DFT results

[transition-state theory on rev-vdW-DF2//r²SCAN+rVV10] amorphous SiO2 with 4.1 OH per nm², WF6 adsorbed on a full inhibitor layer of acetic acid (bound by AcOH + OH* → C2H3O2* + H2O; 3.4 per nm²), less one molecule per cell,, 1.45 nm² cell, gas at 10 Pa (remark: not checked against measurements; one patch of a glass that a learned potential made; the slab has a lower form; with estimated vibrations): log10 of the equilibrium fractional coverage by the intact molecule, ignoring reactions (400 °C) = -10.7